{"compound": "monoclinic GeIrSe", "space_group": "P2₁", "system": "nitrogen substitutional on selenium, site 2a at 0.34 0.26 0.94", "method": "r2SCAN with HSE06 band edges", "remark": "further charges may be stable", "unpaired electrons (charge 0)": 1, "unpaired electrons (charge -1)": 0.00}
{"compound": "K3Zn2F7", "space_group": "I4/mmm", "system": "F vacancy, site 2b at 0 0 0.5", "method": "r2SCAN with HSE06 band edges", "transition level above valence band (+1/-1) [eV]": 4.88, "transition level below conduction band (+1/-1) [eV]": 1.75}
{"compound": "trigonal InSiSe₃", "space_group": "P3̄1m", "system": "bromine substitutional on selenium", "method": "DD-RSH-CAM", "remark": "further charges may be stable", "transition level above valence band (+1/0) [eV]": 1.89, "transition level below conduction band (+1/0) [eV]": 0.01}
{"compound": "monoclinic CaSnCl₄ (calcium tin chloride)", "space_group": "C2/m", "method": "HSE", "calculated layer band gap [eV]": 4.00}
{"compound": "cubic Ir₃Si₇ (iridium silicide)", "space_group": "Im3̄m", "system": "(111) surface plane, top layer a half layer of Si, then Ir₃Si₃", "method": "r²SCAN", "tensile surface stress averaged over directions [N/m]": 1.2}
{"compound": "Mg3ZnO4", "space_group": "Cmmm", "system": "interstitial Mg", "method": "r2SCAN with HSE06 band edges", "remark": "further charges may be stable", "unpaired electrons (charge +2)": 0.00, "unpaired electrons (charge +1)": 1}
{"compound": "Ni0.875Cu0.125WO4", "space_group": "P2/c", "system": "random alloy", "method": "r2SCAN+U", "mixing energy [meV/atom]": 3.3, "interaction parameter [eV per shared site]": 0.183, "net spin moment [μB/atom]": 0.00, "density [g/cm³]": 7.92, "volume above Vegard's law [%]": -0.5}
{"compound": "monoclinic YWN₃ (yttrium tungsten nitride)", "space_group": "P2₁/m", "system": "oxygen substitutional on nitrogen, site 2e at 0.07 0.25 0.65", "method": "r2SCAN with HSE06 band edges", "remark": "further charges may be stable", "unpaired electrons (charge +1)": 0.00, "unpaired electrons (charge 0)": 1}
{"compound": "tetragonal HgZnTe₂ (mercury zinc telluride)", "space_group": "P4̄m2", "system": "(112) surface plane, top layer Te, then HgZn, from the bulk band edges", "method": "r2SCAN+rVV10", "electron affinity [eV]": 4.58}
{"compound": "tetragonal ZnGa₂S₄ (zinc gallium sulfide)", "space_group": "P4̄2m", "system": "cobalt substitutional on zinc", "method": "r2SCAN with HSE06 band edges", "remark": "further charges may be stable", "zero phonon line (electron capture at charge +1) [eV]": 2.57, "relaxation energy (electron capture at charge +1) [eV]": 0.31, "mean phonon energy (electron capture at charge +1) [meV]": 33, "lower bound on the Huang Rhys factor (electron capture at charge +1)": 9.5, "classical barrier to nonradiative capture (electron capture at charge +1) [eV]": 4.09, "emission peak if radiative (electron capture at charge +1) [eV]": 2.26}
{"compound": "2H-CuCrO₂(112̄0) slab", "system": "top layer CuCrO₂, then CuCrO₂, from the bulk band edges", "method": "HSE", "ionization potential [eV]": 5.37}
{"compound": "cubic Li₂Mg₂P₃O₉N", "space_group": "P2₁3", "system": "chlorine substitutional on oxygen, site 12b at 0.01 0.89 0.21", "method": "r2SCAN with HSE06 band edges", "zero phonon line (hole capture at charge -1) [eV]": 4.22, "relaxation energy (hole capture at charge -1) [eV]": 2.17, "mean phonon energy (hole capture at charge -1) [meV]": 46, "lower bound on the Huang Rhys factor (hole capture at charge -1)": 47.0, "classical barrier to nonradiative capture (hole capture at charge -1) [eV]": 0.48, "emission peak if radiative (hole capture at charge -1) [eV]": 2.05}
{"compound": "α-Al₂O₃", "space_group": "R3̄c", "system": "complex formed by an yttrium substitutional on aluminum and a chlorine substitutional on oxygen", "method": "PBE0", "transition level above valence band (+2/+1) [eV]": 0.66}
{"compound": "ZrS3", "space_group": "P21/m", "system": "As on S's site, site 2e at 0.03 0.25 0.83", "method": "r2SCAN+rVV10 with HSE06 band edges", "unpaired electrons (charge +3)": 0.00, "unpaired electrons (charge +2)": 1, "unpaired electrons (charge +1)": 0.00, "unpaired electrons (charge 0)": 1, "unpaired electrons (charge -1)": 0.00}
{"compound": "monoclinic Lu₂WO₆ (lutetium tungsten oxide)", "space_group": "P2/c", "system": "hydrogen in an interstitial position", "method": "r2SCAN with HSE06 band edges", "zero phonon line (hole capture at charge 0) [eV]": 3.65, "relaxation energy (hole capture at charge 0) [eV]": 0.83, "mean phonon energy (hole capture at charge 0) [meV]": 84, "lower bound on the Huang Rhys factor (hole capture at charge 0)": 9.9, "classical barrier to nonradiative capture (hole capture at charge 0) [eV]": 2.39, "emission peak if radiative (hole capture at charge 0) [eV]": 2.82}
{"compound": "NASICON-type SrMo₂(PO₄)₃(101̄4) slab", "system": "top layer O, then O and Mo", "method": "r²SCAN", "work function [eV]": 4.96}
{"compound": "SrBiO2Br", "space_group": "Cmcm", "system": "Bi vacancy", "method": "r2SCAN with HSE06 band edges", "unpaired electrons (charge +2)": 1, "unpaired electrons (charge +1)": 0.00, "unpaired electrons (charge 0)": 1, "unpaired electrons (charge -1)": 0.00, "unpaired electrons (charge -2)": 1, "unpaired electrons (charge -3)": 0.00}
{"compound": "ZnSeO4·H2O", "space_group": "C2/c", "system": "(011) surface, ending in O (out of 3 O) over 2 O (out of 3 O) and SeH", "method": "r²SCAN", "surface energy [J/m2]": 0.38}
{"compound": "rhombohedral Mg₂Rh₃Sb₂ (magnesium rhodium antimonide)", "space_group": "R3m", "system": "(011̄2) surface plane, top layer a half layer of Mg, then Rh", "method": "r²SCAN", "work function [eV]": 3.81}
{"compound": "ordered crystalline InGaZnO₄", "system": "bromine hopping between interstitial positions, 1+ charge state", "method": "r²SCAN", "migration barrier (along [0 1 0]) [eV]": 1.26, "upper bound on the migration barrier (within the (0 0 1) plane) [eV]": 1.48, "upper bound on the migration barrier (in all three dimensions) [eV]": 2.96}
{"compound": "orthorhombic Ag₃VSe₂S₂(201) slab", "space_group": "Cmm2", "system": "top layer V, then 2 S, from the bulk band edges", "method": "r2SCAN+rVV10", "electron affinity [eV]": 4.15}
{"compound": "monoclinic Ba₂LaSbO₆", "space_group": "C2/m", "system": "neutral missing oxygen atom, site 8j at 0.03 0.27 0.3, O-rich", "method": "r²SCAN", "unrelaxed formation energy [eV]": 5.41, "change of net moment [μB]": 0.0}
{"compound": "Ti₀.₇₅Sn₀.₂₅S₂", "space_group": "Fd3̄m", "system": "random substitutional alloy", "method": "HSE", "calculated band gap with spin-orbit coupling [eV]": 0.93}
{"compound": "monoclinic HfO₂", "space_group": "P2₁/c", "system": "complex formed by a missing hafnium atom and a tin substitutional on hafnium", "method": "HSE", "remark": "the host may rearrange around Sn_Hf–v_Hf(0); Sn_Hf–v_Hf can rearrange into a lower defect; the host may rearrange around v_Hf(0)", "binding energy (positive if they attract) (between neutral defects) [eV]": -0.65}
{"compound": "Pr2TiO5", "space_group": "Pnma", "system": "(110) surface, ending in 2 O (out of 3 O) over O (out of 3 O) and Ti, from the bulk band edges", "method": "r²SCAN", "remark": "4f levels left out", "electron affinity [eV]": 1.89}
{"compound": "orthorhombic Sr₂YAlS₅ (strontium yttrium aluminum sulfide)", "space_group": "Cmc2₁", "system": "(010) surface plane, top layer S, then S", "method": "r²SCAN", "calculated gap at face [eV]": 1.54}
{"compound": "monoclinic La₃AlCrS₇ (lanthanum aluminum chromium sulfide)", "space_group": "P2₁", "system": "(100) surface plane, top layer La, then LaS₂", "method": "r²SCAN", "moment within spheres of topmost atoms (Cr) [μB]": 3.25}
{"compound": "tetragonal Zr₃GeO₈", "space_group": "I4̄2m", "system": "antimony substitutional on germanium", "method": "r2SCAN with HSE06 band edges", "zero phonon line (hole capture at charge -1) [eV]": 3.80, "relaxation energy (hole capture at charge -1) [eV]": 1.06, "mean phonon energy (hole capture at charge -1) [meV]": 68, "lower bound on the Huang Rhys factor (hole capture at charge -1)": 15.5, "classical barrier to nonradiative capture (hole capture at charge -1) [eV]": 1.78, "emission peak if radiative (hole capture at charge -1) [eV]": 2.74}
{"compound": "2H-WSe2", "space_group": "P63/mmc", "system": "N on Se's site next to Re on W's site", "method": "HSE", "remark": "shallow levels aren't counted", "only stable charge [e]": 0}
{"compound": "ScAlO₃ perovskite", "system": "chromium substitutional on scandium, in the growth that favours it most", "method": "r2SCAN with HSE06 band edges", "formation energy with Fermi level at valence band top (charge +3) [eV]": -1.98, "formation energy with Fermi level at valence band top (charge +2) [eV]": -1.44, "formation energy with Fermi level at valence band top (charge +1) [eV]": -0.63, "formation energy with Fermi level at valence band top (charge 0) [eV]": 0.96, "formation energy with Fermi level at valence band top (charge -1) [eV]": 5.26, "formation energy with Fermi level at valence band top (charge -2) [eV]": 11.21}
{"compound": "tetragonal CaCuSi₄O₁₀(102) slab", "space_group": "P4/ncc", "system": "top layer O, then O and Cu", "method": "r²SCAN", "moment within spheres of topmost atoms (Cu) [μB]": 0.54}
{"compound": "Ag2Al2Te3Se", "space_group": "C2", "system": "Se vacancy, in the growth that favours it most", "method": "r2SCAN+rVV10 with HSE06 band edges", "formation energy with Fermi level at valence band top (charge +2) [eV]": 1.49, "formation energy with Fermi level at valence band top (charge +1) [eV]": 2.66, "formation energy with Fermi level at valence band top (charge 0) [eV]": 1.88, "formation energy with Fermi level at valence band top (charge -1) [eV]": 3.36, "formation energy with Fermi level at valence band top (charge -2) [eV]": 5.27}